Compound	Space group	Theory	Result
YPd2Al	P63/mmc	r2SCAN	minimum palladium–aluminum bond distance d_min 2.61 Å; minimum yttrium–palladium bond distance d_min 2.96 Å
NaNbO₂	No. 194	r2SCAN	C11 391 GPa; C12 116 GPa; C13 56.4 GPa; C33 267 GPa; C44 83.7 GPa
V₆CoAu	No. 200	r2SCAN	d ln M/d ln V 8.47; bulk modulus of elasticity 177 GPa
Ba₂Zn₃As₂O₂	No. 139	r²SCAN with spin–orbit coupling	valence-band spin splitting 0.00 meV; spin-splitting coefficient αVB 0.00 eV Å; magnitude of the conduction-band spin splitting 0.00 meV; conduction band spin splitting parameter αc 0.00 eV Å
CaMgPd2In4	Amm2	r2SCAN	V/N 21.7 A^3/atom
Ta₂V₃P₂	No. 12	r2SCAN	N(EF) 0.74 per eV per atom
Y₂CoRhAl	No. 44	r2SCAN	net magnetic moment μ 0.00 Bohr magnetons per atom
CsAg₂SbCl₆	No. 146	r²SCAN+rVV10	n(Cs 5p) per atom summed over filled states 6.0; Cs 5p-band center vs. VBM (occupied states) -7.34 eV; n(Ag 4d) per atom summed over filled states 9.9; Ag 4d-band center vs. VBM (occupied states) -1.94 eV; n(Sb 5s) per atom summed over filled states 1.9; Sb 5s-band center vs. VBM (occupied states) -7.76 eV
AgInSiSe₄	No. 82	r²SCAN+rVV10	calculated Eg 1.79 eV
NbSiP	No. 139	r2SCAN	reflectance dip wavelength 460 nm; reflectivity at the dip 42 %
Li₉Al₄	No. 12	r2SCAN	absorption cross section per particle volume (C_abs/V) for a small sphere immersed in water, 400 to 700 nm 14 μm²/μm³; absorption cross section per particle volume (C_abs/V) for a small sphere immersed in water, 700 to 1350 nm 9.7 μm²/μm³
SrSnF₄	No. 129	r²SCAN+rVV10	electron density-of-states effective mass 2.2 m0; Nc at 300 K 7.9e+19 cm^-3; energy separation to the next conduction band 0.00 eV; hole mass 2.9 m0; hole DOS effective mass 8.8 m0; valence band effective density of states Nv at 300 K 6.5e+20 cm^-3
BiGa₂S₄	No. 126	r²SCAN shifted to the HSE06 gap with spin–orbit coupling	calculated E_onset − Eg 0.12 eV; energy at which direct absorption first reaches 10 per micrometre 2.63 eV; α_direct at λ = 589 nm 0.00 per μm; ideal solar cell efficiency for a 0.5 μm thick absorber with direct absorption only 10.5 %
C₁₆H₁₂O₁₀	No. 2	r²SCAN+rVV10	mh* (9° from c*) 3.8 m0; hole eff. mass (20° from [1−10]) 7.4 m0; hole eff. mass (14° from [110]) 25 m0
Zr2Bi	C2/m	r2SCAN	mean net atomic charge of Zr from Bader analysis 0.64 e; mean net atomic charge of Bi from Bader analysis -1.29 e
Ba₂AgZnN	No. 11	r²SCAN+rVV10	n(Ba 5p) per atom summed over filled states 6.0; band center ε_5p − EF of occupied Ba states -13.70 eV; n(Ag 4d) per atom summed over filled states 9.9; band center ε_4d − EF of occupied Ag states -5.03 eV; n(Zn 3d) per atom summed over filled states 10; band center ε_3d − EF of occupied Zn states -7.39 eV